•N=Si2 center near the Si3N4 interface with polar GaN surfaces, 1.8 Å into the amorphous Si3N4 from interface 2, the N face, (000-1), of GaN against Si3N4, total charge 0, reaction: among the atoms of N• + H2, a step that breaks N-H and N-H and forms N-H
functional: HISS
remark: one path at one site in one model; an end point may not be fully relaxed; not checked against measurements
reaction energy for infinitely separated reactants and products: -0.26 eV

O vacancy near the interface of amorphous SiO2 on single-layer MoS2, at a depth of 2.7 Å in amorphous SiO2 from interface 1, 2-fold coordinated by Si
functional: HSE06+D3(BJ)
remark: one site in one model; one charge is only metastable; this method missed its lab check; includes rebonding
1D configuration coordinate offset ΔQ, charge states +1/0: 24.5 amu^½ Å